α-cristobalite SiO2(101) slab bearing 4.9 single silanols (≡Si-OH) per square nanometer of surface, band of the O-H stretch of hydrogen-bonded OH bonded to Ru and Si (one mode per cell) at the reacting site after the step O-Ru(C5H5)(CO)2* + H2O → O-Ru(OH)(CO)2* + CpH (earlier: RuCpEt(CO)2 binds at O-H and loses Et as C2H6), A_cell = 1.6 nm²; rev-vdW-DF2 (remark: such values missed their lab check in r2SCAN+rVV10; the product may have lower forms); harmonic vibrational frequency: 3460 cm^-1
F⁻-induced Si–O bond scission in the SiO2 model cluster Si(OSiH3)F2-OSiH3 in water, associative path, 1 extra explicit water, 1 M etchant; PBE0-D3(BJ)/SMD//B3LYP-D4 (remark: this method missed its lab check; with so few waters the barrier may be far off); effective activation Gibbs energy at 25 °C (maximum rise above the lowest preceding minimum, reactants included): 84.3 kJ/mol; log10(k_Eyring/s⁻¹) per bond at 25 °C with 1 mol/L etchant: -2.0
amorphous In-Ga-O with In:Ga = 1:5, O atom (bonded to 3 Ga; 2.58 Å from the defect) at interstitial H (charge -1; as H on metal; nearest metals Ga at 1.5 Å, Ga at 2.2 Å, Ga at 2.6 Å, Ga at 3.2 Å and Ga at 3.3 Å); DFT (r2SCAN) (remark: not checked against measurements; a learned potential made the glass; usually not the lowest form at this charge; without the cell's charged background, about 0.2 eV higher per unit of positive charge; with the core hole its sign may differ); O 1s XPS binding energy shift (initial-state approximation) referenced to the mean of all O sites in the defect-free film: -0.24 eV; initial-state O 1s core-level shift (CLS) from the same atom's binding energy in the pristine structure: 0.11 eV
polar Pca2₁ phase of ZrO2 with 6.25 cat.% Al and compensating vacancies on 1.56% of O sites, the Al filling adjacent cation planes perpendicular to b in turn, unclamped Zr30Al2O63 supercell, homogeneous polarization inversion via centrosymmetric Pbcm, O shifting across the cation planes; r2SCAN+rVV10; transition-state cell volume normalized per cation site: 33.03 Å^3; calculated energy gap (at the transition state): 3.74 eV
reaction Al(N(CH3)2)(Me-amd)* → Al(Me-amd)* + N(CH3)2* on Al-terminated NiAl(100), Me-amd: N,N'-dimethylacetamidinate; harmonic transition-state theory on rev-vdW-DF2 (remark: this method missed its lab check on barriers); lg(k_fwd/s⁻¹) at 200 °C: 4.5; lg(k_fwd/s⁻¹) at 300 °C: 6.1; lg(k_fwd/s⁻¹) at 400 °C: 7.3; log10 kb (s⁻¹ per site, unit coverages) at 300 °C: 3.2
baddeleyite-type hafnium oxide, N_{O}-Nb_{Hf} associate, charge -1, spin 1/2, on the O site with 4 Hf at a mean 2.20 Å, about C1 symmetry, nucleus: Hf with 6 O at 2.06 to 2.25 Å and 1 N at 2.12 Å, 3.34 Å from the atom with the most spin, mean of 2 alike; DD-PBE0 on HSE06 geometries (remark: hardly checked against measurements for such a metal; the isotropic part lacks core polarization); ¹⁷⁷Hf Fermi contact hyperfine interaction: 19.7 MHz; ¹⁷⁷Hf anisotropic hyperfine parameter b (A∥ = a + 2b): -0.47 MHz
isolated Sn adatom at the B-type step (triangular microfacet) on Hf(0001); transition-state theory on r2SCAN+rVV10 with PBEsol's prefactor (remark: this method missed its lab check on barriers; the slab's magnetism may be an artefact); Γ_hop per path on the terrace at 25 °C: 5.5e+08 s⁻¹; Γ_hop per path on the terrace at 100 °C: 2.8e+09 s⁻¹; Γ_hop per path on the terrace at 250 °C: 1.8e+10 s⁻¹; Γ_hop per path on the terrace at 400 °C: 5.1e+10 s⁻¹
boron nitride (F-43m), C_{B}-H_{i} associate, charge -1, spin 1/2, about Cs symmetry, nucleus: C with 1 H at 1.03 Å and 2 N at 1.44 Å, part of the defect and with the most spin; hybrid DFT (HSE06) (remark: this charge is never the stable one); A(¹³C) principal value (smallest in magnitude): 516 MHz; principal ¹³C hyperfine coupling constant of intermediate magnitude: 526 MHz; ¹³C hyperfine tensor eigenvalue with the largest absolute value: 652 MHz; core contribution to A_iso(¹³C): -39.8 MHz
the aqueous cleavage of the Si-O bond of Si(OCH3)2(CH=CH2)-OCH3 by acid hydrolysis with H3O⁺, 3 further explicit waters, etchant at 1 mol/L, an alternative to the lowest path found, associative path; LC-ωPBE-D3(BJ)/SMD//B3LYP-D4 (remark: this method missed its lab check; probably too high, as the hydronium must stay beside the bond); effective activation Gibbs energy at 25 °C (maximum rise above the lowest preceding minimum, reactants included): 82.1 kJ/mol
gas-phase dissociative ionization e⁻ + As(NH2)(OtBu)2 → As(NH2)(OtBu)⁺ + OtBu + 2 e⁻; ωB97M-V//ωB97X-D3(BJ) (remark: not checked against measurements); 0 K thermochemical threshold energy: 9.57 eV
a-InGaZnO4 cooled at a rate of 3 × 10¹² K/s, O atom (of those within 4 Å) whose 1s level changes most at an O vacancy (charge +2); HSE06 ΔSCF on r2SCAN geometries (remark: not checked against measurements; a learned potential made the glass; some sites aren't minima in HSE06; some sites include a lasting rearrangement of the glass); 1-standard-deviation spread of the O 1s XPS chemical shift over 38 sites: 0.40 eV
reaction Si3H8* → SiH3SiH2* + SiH3* on Si-terminated CoSi2(111) precovered with 6.3 CH2CHCH2 per nm², lateral cell area: 1.12 nm²; harmonic transition-state theory on RPBE//rev-vdW-DF2 (remark: the surface itself rearranges; the layer rearranges into a higher form than its reference, and a lower one may exist; the search may have missed a lower arrangement of the layer; no saddle, and the path may rise further); log10 kb (s⁻¹ per site, unit coverages) at 300 °C: 13.1
the reactant complex of the gas-phase protolysis Ta(CH3)3(OH)Cl + H2O → Ta(CH3)3(OH)2 + HCl, singlet; ωB97M-V//ωB97X-D3(BJ) (remark: not checked against measurements); enthalpy relative to the separated reactants at 298 K: -26.8 kJ/mol
MeOH adsorbed on bare amorphous Al2O3, coverage 0.90 × 10¹⁴ cm⁻², molecular state; ωB97M-V//r2SCAN+rVV10 (remark: not checked against measurements; one small patch, and a learned potential made the glass; at best metastable, as a reacted form is lower in r2SCAN+rVV10); ΔE_ads (negative means binding): -1.50 eV
amorphous InGaZnO_x (In/Ga/Zn molar ratio 2/1/3), Zn atom (bonded to 4 O; 2.80 Å from the defect) at an O vacancy (charge +2; the missing O was bonded to 2 In and 1 Zn; nearest metals In at 2.3 Å, In at 2.5 Å, Zn at 2.8 Å, Ga at 2.9 Å and Ga at 3.0 Å); DFT (r2SCAN) (remark: such values missed their lab check; a learned potential made the glass; the sign means little, as η is near 1); ⁶⁷Zn C_Q: 35.8 MHz; quadrupole asymmetry parameter η: 0.99
amorphous-phase In2O3, O atom (bonded to 4 In; 3.97 Å from the defect) at interstitial H (charge +1; as a hydroxyl; nearest metals In at 2.6 Å, In at 2.7 Å, In at 2.7 Å, In at 2.9 Å and In at 2.9 Å); LAK on r2SCAN geometries (remark: such values missed their lab check; a learned potential made the glass); ¹⁷O NMR quadrupolar coupling parameter C_Q: -1.09 MHz